A neutral Zn-on-La antisite (12-fold site) in La3ScZn4 (P4/mmm) (32-atom cell) was studied in r2SCAN+D3(BJ)-ATM, where its mean density of states in a window of roughly ±0.4 eV centred on E_F equals 0.855 states/eV per atom.